Formula & Space group & System & Functional & Remark & Result \\
\hline
alpha-Al$_2$O$_3$ & - & Cr$_\text{Al}$, charge -2, spin 5/2, about C3 symmetry, nucleus: O with 4 Al at 1.84 to 1.99 Å, 3.14 Å from the atom with the most spin, mean of 3 alike & r²SCAN on HSE06 geometries & in a test radical the isotropic part was over 25% off the all-electron value & ¹⁷O hyperfine coupling (A$_{xx}$ + A$_{yy}$ + A$_{zz}$)/3 -1.51 MHz; anisotropic ¹⁷O hyperfine coupling constant b (A∥ = a + 2b) -0.46 MHz \\
β-Ga$_2$O$_3$ & - & Ir$_\text{Ga}$, charge +1, spin 1/2, on the Ga site with 6 O at a mean 2.00 Å, about Cs symmetry, nucleus: O with 2 Ga at 1.86 to 1.98 Å and 1 Ir at 1.99 Å, 1.99 Å from the atom with the most spin, mean of 2 alike & DD-PBE0 on HSE06 geometries & - & ¹⁷O hyperfine coupling (A$_{xx}$ + A$_{yy}$ + A$_{zz}$)/3 -5.70 MHz; anisotropic ¹⁷O hyperfine coupling constant b (A∥ = a + 2b) -7.16 MHz; ¹⁷O NQCC 6.12 MHz; atomic spin population (Voronoi partitioning) 0.037 electrons \\
HfO$_4$Si & I4$_1$/amd & Sn$_\text{Hf}$, charge -1, spin 1/2, about D2d symmetry, nucleus: O with 1 Si at 1.61 Å, 1 Hf at 2.17 Å and 1 Sn at 2.20 Å, 2.2 Å from the atom with the most spin, mean of 4 alike & r²SCAN on HSE06 geometries & this charge is never the stable one; in a test radical the isotropic part was over 25% off the all-electron value & ¹⁷O hyperfine coupling (A$_{xx}$ + A$_{yy}$ + A$_{zz}$)/3 -106 MHz; anisotropic ¹⁷O hyperfine coupling constant b (A∥ = a + 2b) -9.89 MHz \\
HfO$_4$Zr & Pc & Ga$_\text{Hf}$–V$_\text{O}$, polar orthorhombic phase, Hf and Zr in alternate (001) planes, charge -2, spin 1/2, on the O site with 2 Hf and 1 Zr at a mean 2.11 Å, about C1 symmetry, nucleus: O with 2 Zr at 2.10 to 2.15 Å and 1 Hf at 2.14 Å, 4.08 Å from the atom with the most spin & HSE06 & - & ¹⁷O hyperfine coupling (A$_{xx}$ + A$_{yy}$ + A$_{zz}$)/3 -13.3 MHz; anisotropic ¹⁷O hyperfine coupling constant b (A∥ = a + 2b) -1.74 MHz; ¹⁷O NQCC -1.26 MHz; nuclear quadrupole coupling asymmetry η 0.65; atomic spin population (Voronoi partitioning) 0.014 electrons; s-orbital spin population in the atom's PAW sphere 0.001 electrons \\